Q: What does r²SCAN give for LuNi₂Ge₂ (I4/mmm)?
A: The calculated electronic band gap is 0.00 eV.

Q: What does HSE give for Zn₂Ga₂S₅ (P4̄)?
A: The calculated electronic band gap is 3.35 eV.

Q: What does GGA-PBE give for BaLa₄Sb₂ (P4/mmm)?
A: The calculated electronic band gap is 0.00 eV.

Q: What does DD-r²SCANH with spin-orbit coupling give for La(OH)₂Cl (P2₁/m)?
A: The calculated electronic band gap is 7.97 eV.